Compound  Symmetry  System  Method  Result
Cu2Ga2TeS3  C2  -  r2SCAN meta-GGA  hole Fröhlich polaron binding energy 14 meV; binding energy Eb of the Frohlich electron polaron 7 meV
Hg1 O2 Sr1  R-3m  at 300 K  r2SCAN meta-GGA  force from third-order IFCs as % of that from second-order IFCs at classical thermal displacements 20; % of heat-carrying phonon scattering from 4ph processes 8; percentage contribution of tunneling to thermal conductivity 1